DFT results

With PBE, we obtain for ordered InAs0.5Sb0.5 (P-4m2, tetragonal) a density of electronic states g(E) within roughly 0.2 eV on either side of the Fermi level of 0.429 states/eV per atom.

With LDA, we obtain for ReSeTe (P-6m2, hexagonal) a density of electronic states g(E) within roughly 0.2 eV on either side of the Fermi level of 0.974 states/eV per atom and a maximum atom-resolved spin moment of 0.000 μ_B.

With PBE, we obtain for Al3Rh (Pm-3m, cubic) (+2% [111] uniaxial strain) a density of electronic states g(E) within roughly 0.2 eV on either side of the Fermi level of 0.324 states/eV per atom, an average v_F of 6.145 10⁵ m/s, an E_strained − E_unstrained of 1.841 meV/atom and a longitudinal stress in uniaxial tension (+) or compression (−) of 1.914 GPa.

With LDA, we obtain for cerium hexaboride (Pm-3m, cubic) (-0.5% [111] uniaxial strain) (remark: doubtful) a density of electronic states g(E) within roughly 0.2 eV on either side of the Fermi level of 0.762 states/eV per atom and a spin polarization around the Fermi energy of 60.65 %.

With PBEsol, we obtain for Sn2NiCu2Ag3 (Amm2, orthorhombic) a density of electronic states g(E) within roughly 0.2 eV on either side of the Fermi level of 0.413 states/eV per atom.

With r2SCAN, we obtain for ordered InAs0.5P0.5 (P-4m2, tetragonal) a density of electronic states g(E) within roughly 0.2 eV on either side of the Fermi level of 0.374 states/eV per atom and an average v_F of 10.00 10⁵ m/s.

With LAK, we obtain for CaGaN (P4/nmm) (+1.6% biaxial strain in the (001) plane) a density of electronic states g(E) within roughly 0.2 eV on either side of the Fermi level of 0.141 states/eV per atom.

With TPSS, we obtain for Sr2TiBiO6 (P4/mmm) (on the lattice of Sr2TiTaO6) a density of electronic states g(E) within roughly 0.2 eV on either side of the Fermi level of 0.084 states/eV per atom.

Calculations on CoW5 (Cmmm, orthorhombic) (P = 7.5 GPa) with LDA yield a density of electronic states g(E) within roughly 0.2 eV on either side of the Fermi level of 0.967 states/eV per atom, a spin polarization around the Fermi energy of -16.75 % and a maximum atom-resolved spin moment of 0.943 μ_B.

Calculations on bcc Fe (Im-3m) with LAK yield a density of electronic states g(E) within roughly 0.2 eV on either side of the Fermi level of 0.737 states/eV per atom, an average v_F of 4.912 10⁵ m/s, a spin polarization around the Fermi energy of -69.02 %, a Hill-averaged shear modulus G_H of 66.96 GPa, a Young's modulus E in the Hill approximation of 175.7 GPa and an elastic stiffness coefficient c11 of 200.2 GPa. Experimentally, Fe (Im-3m) has a shear modulus of 81.6 GPa (293 K), a Young's modulus of 200 GPa (bcc, 298 K) and a C11 of 237 GPa (α, bcc, single crystal, 298 K).

Calculations on AuCu3-type Pd3Sc with PBEsol yield a density of electronic states g(E) within roughly 0.2 eV on either side of the Fermi level of 0.666 states/eV per atom, an average v_F of 3.628 10⁵ m/s, a Hill-averaged shear modulus G_H of 71.34 GPa, a Young's modulus E in the Hill approximation of 187.6 GPa, an elastic stiffness coefficient c11 of 229.2 GPa and an elastic stiffness coefficient c12 of 138.6 GPa.

With PBEsol, we obtain for CrWN2 (Pmm2) (+2% uniaxial strain along [010]) a density of electronic states g(E) within roughly 0.2 eV on either side of the Fermi level of 0.639 states/eV per atom, an average v_F of 3.351 10⁵ m/s, an E_strained − E_unstrained of 6.812 meV/atom and a longitudinal stress in uniaxial tension (+) or compression (−) of 11.86 GPa.

With r2SCAN+rVV10, we obtain for WNbS4 (P-6m2, hexagonal) (cell parameters taken from NbWSe4) a density of electronic states g(E) within roughly 0.2 eV on either side of the Fermi level of 0.502 states/eV per atom.

Calculations on ZnMn (Pm-3m, cubic) ((110)-plane biaxial strain: +2%, cell clamped out of plane) with PBE yield a density of electronic states g(E) within roughly 0.2 eV on either side of the Fermi level of 0.517 states/eV per atom, an average v_F of 2.866 10⁵ m/s, a spin polarization around the Fermi energy of -27.15 % and a maximum atom-resolved spin moment of 2.800 μ_B. When unstrained Mn0.50Zn0.50 (alloy, β1, CsCl type, Pm-3m) is measured, the ordered moment is 3.4 μB (for Mn, canted, total Mn moment, neutron diffraction).

With WC, we obtain for TaNbP2 (P3m1) (remark: doubtful) a density of electronic states g(E) within roughly 0.2 eV on either side of the Fermi level of 0.403 states/eV per atom.

With RPBE, we obtain for Pb3Si (P-4m2) a density of electronic states g(E) within roughly 0.2 eV on either side of the Fermi level of 0.319 states/eV per atom and an average v_F of 5.683 10⁵ m/s.